Simulation summary

formula	symmetry	method	result
weberite-type Na2NiAlF7	-	r2SCAN+U	pressure derivative of the band gap 10.6 meV/GPa; calculated band-gap deformation potential dE_g/d ln V -0.77 eV; calculated direct-gap volume deformation potential aV -0.80 eV; slope of ln(magnetic moment) vs. ln(volume) -0.02; bulk modulus 72.7 GPa
orthorhombic Al1 Sn1 Y1	Cmcm	r²SCAN	mean atoms-in-molecules (AIM) basin volume for Y 17.3 Å³; mean atoms-in-molecules (AIM) basin volume for Al 19.1 Å³; mean atoms-in-molecules (AIM) basin volume for Sn 34.4 Å³
NbMnFeSi	F-43m	r2SCAN + SOC	valence-band split-off energy 0.049 eV; spin-splitting energy ΔE (VB) 0.00 meV; conduction-band spin splitting Δc 0.00 meV
tetragonal Ba3 O7 Ta2	I4/mmm	HSE06	calculated band gap Eg 0.0 eV
monoclinic Co1 La4 Ni1	P2_1/m	r²SCAN	n(Ni 3d) per atom summed over filled states 8.8; barycentre of the filled part of the Ni 3d band referenced to the Fermi energy -2.21 eV
monoclinic C16H13N3O	Pc	r2SCAN+rVV10	mean atoms-in-molecules (AIM) basin volume for C 10.1 Å³; mean atoms-in-molecules (AIM) basin volume for H 6.0 Å³; mean atoms-in-molecules (AIM) basin volume for O 16.3 Å³; mean atoms-in-molecules (AIM) basin volume for N 14.9 Å³
hexagonal Co2 Te1 Y2	P6_3/mmc	r²SCAN	net magnetic moment μ 0.0 μB/atom
Sr2Ni5Si4	C2/m	r²SCAN	stiffness coefficient c46 -13.5 GPa
monoclinic Ba2 Cu2 O10 Pt1 Sr1 Y2	C2/m	r²SCAN	shear modulus μ 53.4 GPa; Young's modulus (Y) 139 GPa; negative ratio of transverse to axial strain 0.30; density 6.73 g cm⁻³; bulk modulus 111 GPa; universal anisotropy factor AU 0.69
filled skutterudite YbCo4P12	-	r²SCAN	unscreened Drude plasma frequency ħω_p 2.49 eV; solar absorptance of an opaque sample 57 %; VLT (10 nm film) 31 %; mean imaginary dielectric constant ε₂ due to interband transitions at wavelengths of 800 to 2500 nm 15
monoclinic F5 O2 Sn1	C2	r2SCAN+rVV10	average electron effective mass 48.00 mₑ
monoclinic Cu2 In1 O6 Ru1	C2/c	r2SCAN+U	net magnetic moment μ 0.0 μB/atom